When ZnO (wurtzite, P63mc) is measured, the Debye temperature is 416 K (calorimetric, low-temperature limit). Calculations on B3 zinc(II) oxide with PET-OMAD-S (machine-learned potential) yield a Debye temperature (elastic) of 382.7 K. Calculations on HfPtSi (F-43m) (+1.2% biaxial strain in the (001) plane) with PBEsol yield a bulk modulus B_0 of 166 GPa. Calculations on AgNiMg2Sb2 (P-4m2, no. 115) with PET-OMAD-S (machine-learned potential) yield an isotropic shear modulus μ (Hill approximation) of 35.05 GPa, a VRH Young's modulus of 90.44 GPa, a maximum zone-centre vibrational frequency of the computational cell of 243.6 cm-1, a Poisson's ratio from the Hill-averaged bulk and shear moduli of 0.290, a polycrystalline P-wave velocity of 4.348 km/s and a transverse acoustic velocity v_T in polycrystalline form of 2.364 km/s. With mBJ, we obtain for T2-Al2MgC2 (-1% uniaxial strain along [11-20]) (remark: doubtful) a direction-averaged hole mass m_h (harmonic mean) of 0.658 m₀. Calculations on CSi3 (P3m1, no. 156) with PBEsol yield a density of 2.755 g/cm³, a mean nearest-neighbour distance of 2.020 Å, a cell length a of 3.371 Å, a lattice parameter c of 5.897 Å and an average C-site bond length (4 nearest neighbors) of 1.991 Å. Calculations on HfSiC2 (P3m1, no. 156) with LDA yield a conduction-band effective mass of 0.33 m₀. With PBEsol, we obtain for NbMoCN (P3m1) a Debye temperature (elastic) of 782.6 K. With PET-OMat-S (machine-learned potential), we obtain for Al2AsSb (P-4m2, no. 115) a ΔH_f of -0.28 eV atom⁻¹. With r2SCAN, we obtain for GaInAg2 (P4/mmm, no. 123) a density of 8.841 g/cm³, a mean nearest-neighbour distance of 2.958 Å, a cell length a of 4.183 Å, a lattice parameter c of 4.297 Å and an average Ga-site bond length (12 nearest neighbors) of 2.985 Å. With PBEsol, we obtain for TiZrN (Pmn21, no. 31) a bulk modulus B_0 of 198 GPa. Measurements on NaBr (Fm-3m) find a bulk modulus of 20.31 GPa (NaCl structure, Murnaghan fit to 45 kbar, piston displacement compression). Calculations on rock-salt sodium bromide with PBEsol yield a bulk modulus B_0 of 21 GPa. With PBEsol, we obtain for rock-salt LaSe (Fm-3m) (+1.5% biaxial strain in the (001) plane, other dimensions held) a resistivity–mean free path product in the basal plane of 12.35 10⁻¹⁶ Ω m², a c-axis resistivity–mean free path product of 11.55 10⁻¹⁶ Ω m², an energy relative to the unstrained structure of 7.733 meV atom⁻¹ and an average in-plane stress (tensile positive) of 2.882 GPa.